DFT results

YMnAlS4 (Imma, orthorhombic)
functional: r2SCAN meta-GGA
Y a-axis RMS displacement at 298 K: 0.100 angstrom
rms displacement of Y along the b axis at 298 K: 0.083 angstrom
square root of the c-axis mean-square displacement (MSD) of Y at 298 K: 0.102 angstrom
Mn a-axis RMS displacement at 298 K: 0.118 angstrom
rms displacement of Mn along the b axis at 298 K: 0.131 angstrom
square root of the c-axis mean-square displacement (MSD) of Mn at 298 K: 0.115 angstrom

Ba2BeP2 (Ibam, orthorhombic)
functional: r²SCAN+rVV10
mean vibrational wavenumber of the Ba sublattice: 84 cm^-1
mean vibrational wavenumber of the Be sublattice: 395 cm^-1
mean vibrational wavenumber of the P sublattice: 217 cm^-1

Mg3ZnO4 (Pm-3m, cubic)
functional: r2SCAN meta-GGA
formation energy per atom: -2.62 eV/atom

Sr-åkermanite (Sr2MgSi2O7) (P-421m), at 600 K
functional: r2SCAN meta-GGA
lattice component of thermal conductivity (κ_l): 1.8 W m⁻¹ K⁻¹
isotopically pure κ_ph: 1.8 W m⁻¹ K⁻¹
κ_L at 100 nm grain size: 1.6 W m⁻¹ K⁻¹
phonon thermal diffusivity D_ph: 0.67 mm²/s
ρc_v: 2.67 MJ/(m³ K)
anharmonic linewidth/frequency (heat-capacity-weighted, %): 6.1

BaSrCaSeO6 (F-43m)
functional: r2SCAN meta-GGA
remark: signs depend on the cell's orientation
ionic part of the EO coefficient r41: -0.78 pm/V

TlClO3 (R3m), holes
functional: HSE06+SOC
Seebeck coefficient (1e+18 cm⁻³ doping, 300 K): 693 μV/K
Seebeck coefficient (1e+19 cm⁻³ doping, 300 K): 496 μV/K
Seebeck coefficient (1e+20 cm⁻³ doping, 300 K): 303 μV/K
Seebeck coefficient (1e+21 cm⁻³ doping, 300 K): 149 μV/K

Cs3AuSi4 (Pmmn, orthorhombic), at 300 K
functional: r2SCAN meta-GGA
intragranular κ_lat along the a axis (grain size 100 nm): 0.41 W m⁻¹ K⁻¹
grain-interior phonon thermal conductivity parallel to b at 100 nm grain size: 0.28 W m⁻¹ K⁻¹
grain-interior phonon thermal conductivity parallel to c at 100 nm grain size: 0.61 W m⁻¹ K⁻¹

Lu4Ir7Ge6 (Im-3m, cubic)
functional: r2SCAN meta-GGA
plasma frequency ω_p: 2.7 eV
square root of the mean-square Fermi velocity: 0.39 ×10⁶ m/s
N(E_F) for both spins: 0.30 per eV per atom
electron-phonon coupling parameter λ_ep: 0.22
λ_tr: 0.25
phonon energy at which the cumulative transport electron-phonon coupling reaches half its total: 16 meV

B2SeS2 (I41md)
functional: r2SCAN meta-GGA
rms atomic displacement of boron per Cartesian direction at 298 K: 0.076 angstrom
rms atomic displacement of selenium per Cartesian direction at 298 K: 0.086 angstrom
rms atomic displacement of sulfur per Cartesian direction at 298 K: 0.070 angstrom

cation-ordered wurtzite Zn3WN4
functional: r2SCAN meta-GGA
rms atomic displacement of zinc per Cartesian direction at 298 K: 0.078 angstrom
rms atomic displacement of tungsten per Cartesian direction at 298 K: 0.056 angstrom
rms atomic displacement of nitrogen per Cartesian direction at 298 K: 0.073 angstrom

TbWB4 (Pbam, orthorhombic)
functional: r2SCAN meta-GGA
lattice vibrational free energy at 50 K: 86 meV atom⁻¹
lattice vibrational free energy at 100 K: 85 meV atom⁻¹
lattice vibrational free energy at 200 K: 78 meV atom⁻¹
lattice vibrational free energy at 298 K: 66 meV atom⁻¹
lattice vibrational free energy at 600 K: -4 meV atom⁻¹
lattice vibrational free energy at 1000 K: -149 meV atom⁻¹

antifluorite Rb2Se (Fm-3m), at 300 K
functional: r²SCAN+rVV10
upper cut-off frequency enclosing 50% of the integrated spectral thermal conductivity κ(ω): 32 cm^-1
upper cut-off frequency enclosing 90% of the integrated spectral thermal conductivity κ(ω): 75 cm^-1

(H3O)Al(H5O2)F5·2H2O (Pc, monoclinic)
functional: r²SCAN+rVV10
nearest-neighbour bond length d(O–H): 0.98 angstrom
nearest-neighbour bond length d(H–F): 1.52 angstrom
nearest-neighbour bond length d(Al–F): 1.79 angstrom

Ag2InGaTe4 (I-42m, tetragonal), conduction-band electrons
functional: r²SCAN+SOC
remark: The undoped crystal's own electrons and holes change the coefficient by 10 μV/K or more up to 10¹⁹ per cm³ at 600 K and up to 10¹⁹ at 900 K, and the second set's often at heavier doping and lower temperature too. Those values hang on the gap, and on giving electrons and holes the same relaxation time. r2SCAN usually makes a gap too narrow. HSE06 gives these bands a gap of 0.43 eV
Seebeck coefficient (1e+18 cm⁻³ doping, 900 K): -118 μV/K
Seebeck coefficient (1e+19 cm⁻³ doping, 900 K): -166 μV/K
Seebeck coefficient (1e+20 cm⁻³ doping, 900 K): -142 μV/K

Ag2HgGeTeS3 (Cm)
functional: r2SCAN meta-GGA
Frohlich mass (hole): 0.88 m_e
Frohlich mass (electron): 0.11 m_e

stannite copper zinc germanium sulfide (I-42m, tetragonal)
functional: r2SCAN meta-GGA
isochoric specific heat capacity (298 K): 0.457 J g⁻¹ K⁻¹